DFT results

Compound  Case  Functional  Remark  Ionization energy (IE) from the bulk VBM to the mean vacuum level of the two faces [eV]
a free-standing (001) film of 4 cation layers cut from monoclinic (P21/c) ZrO2  with 2 H2O taken up on each face per 27 Å² cell  r2SCAN+rVV10  the same calculation in HSE06 missed its lab check; sensitive to the arrangement of H; the k-mesh can miss a band edge  6.39